Simulation summary

| Compound | Case | Theory | Remark | Result |
|---|---|---|---|---|
| CH3N* → CH2N* + H* on Co/Si-terminated CoSi2(110) | - | harmonic transition-state theory on rev-vdW-DF2 | this method missed its lab check on barriers | lg(k_fwd/s⁻¹) at 200 °C 0.5; lg(k_fwd/s⁻¹) at 300 °C 2.5; lg(k_fwd/s⁻¹) at 400 °C 3.9; lg(k_rev/s⁻¹) at 300 °C, site-normalised, unit coverages 8.5 |
| breakdown of surface-bound CH3 to adsorbed CH2 and one H adatom on rhodium (211) precovered with 7.5 × 10¹⁴ CH3/cm² | surface cell area 1.07 nm² | harmonic transition-state theory on optB88-vdW//rev-vdW-DF2 | the same calculation in rev-vdW-DF2 missed its lab check on clean surfaces' barriers; the layer rearranges into a higher form than its reference, and a lower one may exist | lg(k_fwd/s⁻¹) at 200 °C 9.7; lg(k_fwd/s⁻¹) at 300 °C 10.3; lg(k_fwd/s⁻¹) at 400 °C 10.7 |
| RuF5* + H* → RuF4* + HF* on Ru(0001) (11.8 H/nm² precoverage) | surface cell area 1.02 nm² | harmonic transition-state theory on RPBE//rev-vdW-DF2 | only an estimate, as no saddle converged; may be too fast, as any rise to the separated fragments isn't counted | common logarithm of the rate constant of the forward reaction in s⁻¹ per site, at 200 °C and unit coverages -4.5; common logarithm of the rate constant of the forward reaction in s⁻¹ per site, at 300 °C and unit coverages -1.3; common logarithm of the rate constant of the forward reaction in s⁻¹ per site, at 400 °C and unit coverages 0.9 |
| reaction HCOOH* → HCO* + OH* on Mo(110) precovered with 1.1 PhMe per nm² | surface cell area 1.75 nm² | harmonic transition-state theory on r2SCAN+rVV10//rev-vdW-DF2 | the same calculation in rev-vdW-DF2 missed its lab check on clean surfaces' barriers | lg(k_fwd/s⁻¹) at 200 °C 10.3; lg(k_fwd/s⁻¹) at 300 °C 10.9; lg(k_fwd/s⁻¹) at 400 °C 11.3; lg(k_rev/s⁻¹) at 300 °C, site-normalised, unit coverages -4.0 |
| CH3CH2CH2CH* → CH3CH2CH2C* + H* on Ir(100) | - | harmonic transition-state theory on optB88-vdW//rev-vdW-DF2 | the same calculation in rev-vdW-DF2 missed its lab check on barriers | lg(k_fwd/s⁻¹) at 200 °C 11.4; lg(k_fwd/s⁻¹) at 300 °C 11.6; lg(k_fwd/s⁻¹) at 400 °C 11.8; lg(k_rev/s⁻¹) at 300 °C, site-normalised, unit coverages 4.4 |
| the reaction Ni(CH2CHCH2)(Cp)* → Ni(CH2CHCH)(Cp)* + H* on Al/Ni-terminated NiAl(110) precovered with 4.3 C2H5 per nm² | 0.94 nm² cell | harmonic transition-state theory on r2SCAN+rVV10//rev-vdW-DF2 | the same calculation in rev-vdW-DF2 missed its lab check on clean surfaces' barriers; the layer rearranges into a higher form than its reference, and a lower one may exist; may be too fast, as any rise to the separated fragments isn't counted | lg(k_fwd/s⁻¹) at 200 °C 0.7; lg(k_fwd/s⁻¹) at 300 °C 2.7; lg(k_fwd/s⁻¹) at 400 °C 4.1; base-10 logarithm of the reaction probability per incident gas molecule at 300 °C, if not blocked by the layer -8.7 |
| surface reaction ScI3(ads) → ScI2(ads) + I(ads) on Al/Sc-terminated Al3Sc(111) initially covered with CH3 at 8.6 per nm² | surface cell area 1.16 nm² | harmonic transition-state theory on rev-vdW-DF2 | this method missed its lab check on clean surfaces' barriers; may be too fast, as any rise to the separated fragments isn't counted | lg(k_fwd/s⁻¹) at 200 °C -5.2; lg(k_fwd/s⁻¹) at 300 °C -2.1; lg(k_fwd/s⁻¹) at 400 °C 0.0; base-10 logarithm of the reaction probability per incident gas molecule at 300 °C, if not blocked by the layer -7.2 |
| CHNH(ads) → CH(ads) + NH(ads) on Al-terminated ZrAl3-type ZrAl3(110) | - | harmonic transition-state theory on r2SCAN+rVV10//rev-vdW-DF2 | the same calculation in rev-vdW-DF2 missed its lab check on barriers | lg(k_fwd/s⁻¹) at 200 °C 6.0; lg(k_fwd/s⁻¹) at 300 °C 7.3; lg(k_fwd/s⁻¹) at 400 °C 8.2; lg(k_rev/s⁻¹) at 300 °C, site-normalised, unit coverages -4.2 |
| CH3CH(CH2)CH3(ads) → CH3C(CH2)CH3(ads) + H(ads) on Al/Cu-terminated η2-CuAl(001) in the b < c < a axis setting | - | harmonic transition-state theory on optB88-vdW//rev-vdW-DF2 | the same calculation in rev-vdW-DF2 missed its lab check on barriers; the barrier may be too low, as DFT didn't follow the whole path | lg(k_fwd/s⁻¹) at 200 °C 3.9; lg(k_fwd/s⁻¹) at 300 °C 5.6; lg(k_fwd/s⁻¹) at 400 °C 6.7; lg(k_rev/s⁻¹) at 300 °C, site-normalised, unit coverages 6.5 |
| reaction Ru(acac)2(CO)2* → Ru(acac)2(CO)* + CO* on Al-terminated RuAl(100) precovered with 2.5 CH3 per nm² | 1.61 nm² cell, acac: acetylacetonate | harmonic transition-state theory on rev-vdW-DF2 | this method missed its lab check on clean surfaces' barriers; may be too fast, as any rise to the separated fragments isn't counted | lg(k_fwd/s⁻¹) at 200 °C 3.8; lg(k_fwd/s⁻¹) at 300 °C 5.4; lg(k_fwd/s⁻¹) at 400 °C 6.5 |
| splitting of surface-bound CH3CH(CH3)NCHCH into surface-bound CH3CH(CH2)NCHCH and one hydrogen adatom on the nickel/silicon-terminated (010) face of NiSi (b the shortest axis, c the longest) | - | harmonic transition-state theory on RPBE//rev-vdW-DF2 | - | lg(k_fwd/s⁻¹) at 200 °C 0.4; lg(k_fwd/s⁻¹) at 300 °C 2.4; lg(k_fwd/s⁻¹) at 400 °C 3.9; lg(k_rev/s⁻¹) at 300 °C, site-normalised, unit coverages 0.9 |
| CH3CH(ads) → CH3C(ads) + H(ads) on Al/Cu-terminated θ-CuAl2(101) | - | harmonic transition-state theory on rev-vdW-DF2 | this method missed its lab check on barriers | lg(k_fwd/s⁻¹) at 200 °C 1.6; lg(k_fwd/s⁻¹) at 300 °C 3.6; lg(k_fwd/s⁻¹) at 400 °C 5.0; lg(k_rev/s⁻¹) at 300 °C, site-normalised, unit coverages 6.7 |
| the reaction Hf(NH3)CpCl* → Hf(HCl)(NH2)(Cp)* on Hf/N-terminated HfN(100) | - | harmonic transition-state theory on rev-vdW-DF2 | this method missed its lab check on barriers; only an estimate, as no saddle converged; a reactant or product has no intact minimum | lg(k_fwd/s⁻¹) at 200 °C -3.6; lg(k_fwd/s⁻¹) at 300 °C -0.4; lg(k_fwd/s⁻¹) at 400 °C 1.8 |
| surface decomposition of SiF3N(CH3)2* to SiF2N(CH3)2* + F* on the Si termination of Mo5Si3(110) | - | harmonic transition-state theory on RPBE//rev-vdW-DF2 | the reactant is unbound in this method, so this means little | lg(k_fwd/s⁻¹) at 200 °C -4.3; lg(k_fwd/s⁻¹) at 300 °C -1.8; lg(k_fwd/s⁻¹) at 400 °C 0.0 |
| the reaction CH2NCH2* → CH2NCH* + H* on Al-terminated Ni2Al3(10-11) | - | harmonic transition-state theory on r2SCAN+rVV10//rev-vdW-DF2 | the same calculation in rev-vdW-DF2 missed its lab check on barriers | lg(k_fwd/s⁻¹) at 200 °C 6.4; lg(k_fwd/s⁻¹) at 300 °C 7.6; lg(k_fwd/s⁻¹) at 400 °C 8.4; lg(k_rev/s⁻¹) at 300 °C, site-normalised, unit coverages 7.2 |
| surface reaction SiHOC(CH3)(CHC(CH3)(O))_ads → acac_ads + SiH_ads on Pt(111) | acac: acetylacetonate | harmonic transition-state theory on optB88-vdW//rev-vdW-DF2 | the same calculation in rev-vdW-DF2 missed its lab check on barriers | lg(k_fwd/s⁻¹) at 200 °C 3.8; lg(k_fwd/s⁻¹) at 300 °C 5.6; lg(k_fwd/s⁻¹) at 400 °C 6.8; lg(k_rev/s⁻¹) at 300 °C, site-normalised, unit coverages 12.0 |